rev-vdW-DF2 gives HgSbAs (R3m) a formation energy of 0.06 eV atom⁻¹.
r2SCAN gives Mg2SnSe4 (I-42m) a formation energy of -0.99 eV atom⁻¹.
PBEsol predicts that cubic ScPd2Sb (Fm-3m, #225) has a formation energy of -0.85 eV atom⁻¹.
r2SCAN gives orthorhombic Co3NP (Cmcm, #63) a formation energy of -0.12 eV atom⁻¹.
r2SCAN-L gives Al5RhPt2 (P3m1) (remark: doubtful: it includes the strain energy of another functional's geometry) a formation energy of -0.42 eV atom⁻¹.
LDA gives tetragonal LaMnTiSn2 (I-4m2, #119) (remark: doubtful) a formation energy of -0.31 eV atom⁻¹.
PBEsol predicts that tetragonal TiMoPt4Ag2 (P-4m2, #115) has a formation energy of -0.14 eV atom⁻¹.
SCAN predicts that tetragonal Zr2WMo (P4mm, #99) (remark: doubtful: it includes the strain energy of another functional's geometry) has a formation energy of 0.04 eV atom⁻¹.
r2SCAN predicts that tetragonal AgInSnTe4 (I-4, #82) has a formation energy of -0.30 eV atom⁻¹.
OFR2 gives hexagonal Nb6FeAl2 (P-62m, #189) (remark: doubtful: it includes the strain energy of another functional's geometry) a formation energy of -0.16 eV atom⁻¹.
r2SCAN+D3(BJ) predicts that As8SeS5Te6 (Pm) has a formation energy of -0.07 eV atom⁻¹.
BEEF-vdW gives orthorhombic Ti4CoGa3 (Pmm2, #25) (remark: doubtful: it includes the strain energy of another functional's geometry) a formation energy of -0.37 eV atom⁻¹.
PET-OMAD-S (machine-learned potential) predicts that hexagonal CaLi2Al (P63/mmc, #194) has a formation energy of -0.04 eV atom⁻¹.
SevenNet-l3i5 (machine-learned potential) predicts that cubic IrPd7 (Fm-3m, #225) has a formation energy of 0.08 eV atom⁻¹.
r2SCAN+D3(BJ) gives triclinic AuFeFBr3 (P1, #1) a formation energy of -0.93 eV atom⁻¹.
SCAN+rVV10 gives rhombohedral In4BSb2As3 (R3m, #160) (remark: doubtful: it includes the strain energy of another functional's geometry) a formation energy of 0.11 eV atom⁻¹.
r2SCAN+SOC gives Nb3Zn2 (I4/mmm) a formation energy of 0.05 eV atom⁻¹.
HSE06 predicts that Ti2SeS (P-3m1) (remark: doubtful: it includes the strain energy of another functional's geometry) has a formation energy of -1.35 eV atom⁻¹.
HSE06 gives rhombohedral Cr5Al2CN2 (R-3m, #166) (ferromagnetic) (remark: doubtful: it includes the strain energy of another functional's geometry) a formation energy of -0.10 eV atom⁻¹.
PET-OMat-S (machine-learned potential) gives orthorhombic YCrB4 (Cmmm, #65) a formation energy of -0.66 eV atom⁻¹.
optB86b-vdW predicts that rhombohedral Rh3Ni2 (R-3m, #166) (remark: doubtful: it includes the strain energy of another functional's geometry) has a formation energy of 0.06 eV atom⁻¹.
PET-OMat-S (machine-learned potential) gives hexagonal Zr4ZnSnC2 (P-6m2, #187) a formation energy of -0.71 eV atom⁻¹.
LDA predicts that rhombohedral Ga3Al5N7As (R3m, #160) (remark: doubtful: it includes the strain energy of another functional's geometry) has a formation energy of -1.21 eV atom⁻¹.
vdW-DF3-opt1 predicts that cubic NbAlF3 (Pm-3m, #221) has a formation energy of -1.61 eV atom⁻¹.
TM gives tetragonal CuAgB2S4 (I-4, #82) (remark: doubtful: it includes the strain energy of another functional's geometry) a formation energy of -0.28 eV atom⁻¹.
HSE06 predicts that orthorhombic V3Pb (Cmcm, #63) has a formation energy of 0.05 eV atom⁻¹.
vdW-DF2 gives tetragonal CaRhFeP2 (I-4m2, #119) (remark: doubtful: it relaxed to a cell whose proportions differ from the given one's by over 8%) a formation energy of -0.74 eV atom⁻¹.
MACE-MPA-0 (machine-learned potential) gives orthorhombic Ti6Co5Pd (Immm, #71) a formation energy of -0.38 eV atom⁻¹.
r2SCAN predicts that trigonal PbZn2SeTe2 (P3m1, #156) has a formation energy of -0.48 eV atom⁻¹.
N12 predicts that tetragonal MgLi2SiS4 (I-42m, #121) has a formation energy of -1.07 eV atom⁻¹.
RPA@r2SCAN predicts that rhombohedral InSbO2 (R-3m, #166) has a formation energy of -1.34 eV atom⁻¹.
PET-OMat-S+D3(BJ) (machine-learned potential) predicts that rhombohedral In2SeS (R3m, #160) has a formation energy of -0.54 eV atom⁻¹.